diamond cubic silicon, In_Si-Va_Si pair, charge -1, spin 1, about D3d symmetry, nucleus: Si with 3 Si at 2.35 to 2.39 Å and 1 In at 2.83 Å, with the most spin, mean of 6 alike
functional: DD-PBE0 on HSE06 geometries
remark: the isotropic part lacks core polarization
²⁹Si isotropic hf coupling (Axx + Ayy + Azz)/3: -86.2 MHz
silicon-29 dipolar hyperfine coupling constant (A∥ − A_iso)/2: -10.1 MHz

4H-silicon carbide, B_C-B_C pair, 4H polytype, charge -1, spin 1/2, on the quasi-cubic site of C and the quasi-cubic site of C, about Cs symmetry, nucleus: Si with 3 C at 1.88 to 1.91 Å and 1 B at 1.96 Å, 1.96 Å from the atom with the most spin, mean of 2 alike
functional: PBEsol on HSE06 geometries
remark: the isotropic part lacks core polarization
²⁹Si isotropic hf coupling (Axx + Ayy + Azz)/3: -49.6 MHz
silicon-29 dipolar hyperfine coupling constant (A∥ − A_iso)/2: -10.3 MHz